Task: estimate the DFT-HSE06 result for KAgPu2Cl8 in P2/m, monoclinic.
Answer: calculated least direct gap 3.49 eV

Q: What does DFT-HSE06 give for RaSr2Y6O12 in P-6, hexagonal?
A: The calculated least direct gap is 4.49 eV, the calculated band gap with spin-orbit coupling is 4.50 eV and the calculated least direct gap with spin-orbit coupling is 4.50 eV.

Q: What does DFT-HSE06 give for Rb2MgSnSe4 in I-42m, tetragonal?
A: The calculated least direct gap is 2.95 eV, the calculated band gap with spin-orbit coupling is 2.81 eV and the calculated least direct gap with spin-orbit coupling is 2.81 eV.

Task: estimate the DFT-HSE06 result for Na2SnIr2S6 in C2/m, monoclinic.
Answer: calculated least direct gap 2.81 eV, calculated band gap with spin-orbit coupling 2.61 eV and calculated least direct gap with spin-orbit coupling 2.71 eV

Q: What does DFT-r2SCAN give for Na5B2P3O13 in P2_1, monoclinic?
A: The calculated least direct gap is 6.04 eV.

Task: estimate the DFT-HSE06 result for C7H12Cl3NO4 in P-1.
Answer: calculated least direct gap 6.00 eV and calculated band gap with spin-orbit coupling 6.00 eV

Task: estimate the DFT-HSE06 result for C18H12ClCu2N4O2 in Ama2, orthorhombic.
Answer: calculated least direct gap 2.81 eV

Q: What does DFT-HSE06 give for Al2(HPO3)3·4H2O in P21?
A: The calculated least direct gap is 7.83 eV and the calculated band gap with spin-orbit coupling is 7.80 eV.

Q: What does DFT-HSE06 give for Rb3Ce2USe6 in C2/m, monoclinic?
A: The calculated least direct gap is 1.24 eV.

Task: estimate the DFT-HSE06 result for RbSr2OsO5 in Immm, orthorhombic.
Answer: calculated least direct gap 2.66 eV

Task: estimate the DFT-HSE06 result for C8H34Co4N4O18P6 in P-1, triclinic.
Answer: calculated least direct gap 5.21 eV

Q: What does DFT-HSE06 give for Cs2ZrF6 in P-3m1, trigonal?
A: The calculated least direct gap is 9.22 eV and the calculated band gap with spin-orbit coupling is 9.18 eV.

Q: What does DFT-HSE06 give for langasite-type Sr3Fe3SbSi2O14?
A: The calculated least direct gap is 4.33 eV and the calculated band gap with spin-orbit coupling is 4.04 eV.

Q: What does DFT-HSE06 give for Ba3LuYS6 in R-3c, rhombohedral?
A: The calculated least direct gap is 3.26 eV and the calculated band gap with spin-orbit coupling is 3.15 eV.

Task: estimate the r2SCAN+U result for Cs2RbUF8 in I-4m2, tetragonal.
Answer: calculated least direct gap 1.71 eV and calculated band gap with spin-orbit coupling 1.40 eV

Q: What does GW (G0W0@HSE06) give for Pd2S3 in Pmmn, orthorhombic?
A: The calculated least direct gap is 1.33 eV, the quasiparticle weight at valence top is 0.76, the quasiparticle weight at conduction bottom is 0.76, the calculated band gap with spin-orbit coupling is 1.14 eV and the calculated least direct gap with spin-orbit coupling is 1.32 eV.